the gas-phase dissociation LaCl2(NEtMe) → LaCl(NEtMe) + Cl; CCSD(T)//ωB97X-D3(BJ) (remark: not checked against measurements); 0 K bond dissociation energy 5.37 eV
gas-phase fragmentation PCl2(hmds) → PCl2 + hmds, hmds: bis(trimethylsilyl)amido; PBE0-D3(BJ)//ωB97X-D3(BJ) (remark: not checked against measurements); 0 K bond dissociation energy 3.55 eV
cleavage of the Mn(CO)5–CF3 bond in gas-phase Mn(CF3)(CO)5; PBE0-D3(BJ)//ωB97X-D3(BJ) (remark: not checked against measurements); 0 K bond dissociation energy 2.17 eV
gas-phase dissociation Mg(tBu)2 → Mg(tBu) + tBu; PBE0-D3(BJ)//ωB97X-D3(BJ) (remark: not checked against measurements); 0 K bond dissociation energy 1.69 eV
gas-phase dissociation BCl2(NHtBu) → BCl2 + NHtBu; CCSD(T)//ωB97X-D3(BJ) (remark: not checked against measurements); 0 K bond dissociation energy 5.57 eV
gas-phase loss of THF from MoO2Cl2(thf), thf: tetrahydrofuran; ωB97M-V//ωB97X-D3(BJ) (remark: not checked against measurements); 0 K bond dissociation energy 0.59 eV
cleavage of the Fe(CO)2(PF3)–CO bond in gas-phase Fe(CO)3(PF3); r2SCAN-D4//ωB97X-D3(BJ) (remark: not checked against measurements; the double hybrid and the other functionals disagree; a ground state's spin is unsure); 0 K bond dissociation energy 1.82 eV
gas-phase dissociation Ni(OH)(dmamp) → Ni(OH) + dmamp, dmamp: 1-dimethylamino-2-methyl-2-propoxo; B2GP-PLYP-D3(BJ)//ωB97X-D3(BJ) (remark: not checked against measurements; the double hybrid and the other functionals disagree; spin-contaminated; an electronic state is unsure); 0 K bond dissociation energy 5.06 eV
the gas-phase dissociation Pt(MeCp)Me2(NH2) → PtMe2(NH2) + MeCp; r2SCAN-D4//ωB97X-D3(BJ) (remark: not checked against measurements); 0 K bond dissociation energy 2.35 eV
the gas-phase dissociation P(NH2)(NHtBu)2 → P(NHtBu)2 + NH2; ωB97M-V//ωB97X-D3(BJ) (remark: not checked against measurements); 0 K bond dissociation energy 3.47 eV
gas-phase dissociation AlCl2(iPr-amd) → AlCl(iPr-amd) + Cl, iPr-amd: N,N'-diisopropylacetamidinato; r2SCAN-D4//ωB97X-D3(BJ) (remark: not checked against measurements); 0 K bond dissociation energy 5.29 eV
cleavage of the WCl5–NH2 bond in gas-phase WCl5(NH2); CCSD(T)//ωB97X-D3(BJ) (remark: not checked against measurements; some of this molecule's thresholds have a large triples correction); 0 K bond dissociation energy 2.35 eV